Calculated properties

Within LAK on r²SCAN geometries, a Zn atom (with a share of the trapped electrons; neighbours O at 1.91 and 2.03 Å; nearest metal Zn at 2.34 Å; 2.6 Å from the defect) at interstitial H (charge -1; as a hydroxyl; nearest metals Zn at 2.3 Å, Zn at 2.3 Å, Zn at 2.6 Å, In at 2.6 Å and In at 2.6 Å) in non-crystalline In-Zn oxide of metal composition In:Zn = 1:5 (remark: such values missed their lab check; a learned potential made the glass; metals trap two of the electrons, and in HSE06 such forms are almost never as stable as charge +1) is found to have a nuclear quadrupole coupling constant C_Q of ⁶⁷Zn of 45.6 MHz and an electric-field-gradient (EFG) asymmetry η of 0.42.
Within HSE06-D3(BJ)//r²SCAN+rVV10 with a CCSD(T) cluster correction, the etch step (*N)2(*NH)GeF + HCl(g) → (*N)2GeClF···*NH2 (HCl adding across the Ge-N back bond (to *NH); Ge in place of the reacting Si atom) on (0001) face of beta-Si3N4 carrying 6.0 NH2 and 6.0 NH groups per square nanometer (1.50 nm² cell) (remark: r2SCAN+rVV10 missed its lab check on barriers; a higher saddle may lie on the way; a proton is already shared or passed in the adsorbed state) is found to have an activation energy from the adsorbed state of 1.37 eV.